Calculations on chalcopyrite CuGaSe2 with strained cells' stresses (r²SCAN) yield a P-wave modulus M as provided to AMSET of 113 GPa. Calculations on Li2PdO2 (Immm) with strained cells' stresses (r²SCAN+rVV10) yield a P-wave modulus M as provided to AMSET of 170 GPa. With strained cells' stresses (r²SCAN+rVV10), we obtain for LaRhSe3 (#62) a P-wave modulus M as provided to AMSET of 146 GPa. Calculations on Cd2ZnS3 (#44) with strained cells' stresses (r²SCAN+rVV10) yield a P-wave modulus M as provided to AMSET of 96 GPa. With r²SCAN, we obtain for K2ZnTe2 (#72) (temperature: 600, carriers: electrons, doping: 19) a P-wave modulus M as provided to AMSET of 31 GPa. Calculations on Cu2ZnSnS4 (I-4) (temperature: 300, bands: hse06, carriers: electrons, doping: 19) with strained cells' stresses (r²SCAN) yield a P-wave modulus M as provided to AMSET of 120 GPa. Calculations on gamma-GeTe (Pnma) with strained cells' stresses (r²SCAN+rVV10) yield a P-wave modulus M as provided to AMSET of 44 GPa. With strained cells' stresses (r²SCAN), we obtain for Sc3InS6 (I41/amd) (temperature: 600, bands: hse06, carriers: electrons, doping: 19) a P-wave modulus M as provided to AMSET of 96 GPa. Calculations on MgSb2 (#98) with strained cells' stresses (r²SCAN) yield a P-wave modulus M as provided to AMSET of 52 GPa. Calculations on MgCdGe2P4 (#82) with strained cells' stresses (r²SCAN+rVV10) yield a P-wave modulus M as provided to AMSET of 124 GPa. Calculations on InSbSe (#6) with strained cells' stresses (r²SCAN+rVV10) yield a P-wave modulus M as provided to AMSET of 36 GPa. Calculations on InGeTe3 (#148) (temperature: 600, bands: hse06, carriers: holes, doping: 19) with strained cells' stresses (r²SCAN+rVV10) yield a P-wave modulus M as provided to AMSET of 47 GPa. With strained cells' stresses (r²SCAN+rVV10), we obtain for Zn3In2Te6 (#5) (temperature: 900, bands: hse06, carriers: electrons, doping: 19) a P-wave modulus M as provided to AMSET of 64 GPa. With r²SCAN, we obtain for CdZnGe2P4 (I-4) (temperature: 300, carriers: holes, doping: 19) a P-wave modulus M as provided to AMSET of 140 GPa. Calculations on defect chalcopyrite CdGa2S4 (#82) with strained cells' stresses (r²SCAN) yield a P-wave modulus M as provided to AMSET of 74 GPa. Calculations on AgZn2InTe4 (#82) (temperature: 900, bands: hse06, carriers: electrons, doping: 19) with strained cells' stresses (r²SCAN) yield a P-wave modulus M as provided to AMSET of 71 GPa. Calculations on wurtzite-derived MgGeN2 with strained cells' stresses (r²SCAN+rVV10) yield a P-wave modulus M as provided to AMSET of 292 GPa. With strained cells' stresses (r²SCAN+rVV10), we obtain for AlSiS (#166) (temperature: 900, bands: hse06, carriers: electrons, doping: 19) a P-wave modulus M as provided to AMSET of 79 GPa. Calculations on Ga4GeSb2Te (#121) with strained cells' stresses (r²SCAN+rVV10) yield a P-wave modulus M as provided to AMSET of 110 GPa. Calculations on Cs2SnSe3 (C2/m) with strained cells' stresses (r²SCAN+rVV10) yield a P-wave modulus M as provided to AMSET of 22 GPa. Calculations on Ga4SnSb2Te (#82) (temperature: 600, bands: hse06, carriers: electrons, doping: 19) with strained cells' stresses (r²SCAN+rVV10) yield a P-wave modulus M as provided to AMSET of 92 GPa. With strained cells' stresses (r²SCAN+U), we obtain for CuTaO3 (C2/m) (temperature: 300, bands: hse06, carriers: electrons, doping: 19) a P-wave modulus M as provided to AMSET of 104 GPa. With strained cells' stresses (r²SCAN+rVV10), we obtain for SnSb2Te4 (#166) a P-wave modulus M as provided to AMSET of 63 GPa. With strained cells' stresses (r²SCAN+rVV10), we obtain for MgZnS2 (#122) (temperature: 600, bands: hse06, carriers: holes, doping: 19) a P-wave modulus M as provided to AMSET of 105 GPa. Calculations on SrGa2S4 (#66) with strained cells' stresses (r²SCAN) yield a P-wave modulus M as provided to AMSET of 72 GPa. Calculations on CdAlSbSe (#31) (temperature: 600, bands: hse06, carriers: holes, doping: 19) with strained cells' stresses (r²SCAN+rVV10) yield a P-wave modulus M as provided to AMSET of 83 GPa. Calculations on InTe (#194) (temperature: 600, bands: hse06, carriers: holes, doping: 19) with strained cells' stresses (r²SCAN+rVV10) yield a P-wave modulus M as provided to AMSET of 40 GPa. With strained cells' stresses (r²SCAN+rVV10), we obtain for K2ZnSe2 (Ibam) a P-wave modulus M as provided to AMSET of 42 GPa. Calculations on KBaPSe4 (#62) with strained cells' stresses (r²SCAN+rVV10) yield a P-wave modulus M as provided to AMSET of 31 GPa. With strained cells' stresses (r²SCAN+rVV10), we obtain for Na3CuTe2 (#62) a P-wave modulus M as provided to AMSET of 39 GPa. Calculations on BiGa2Se4 (#126) with strained cells' stresses (r²SCAN+rVV10) yield a P-wave modulus M as provided to AMSET of 53 GPa. Calculations on GaP with strained cells' stresses (r²SCAN+rVV10) yield a P-wave modulus M as provided to AMSET of 167 GPa.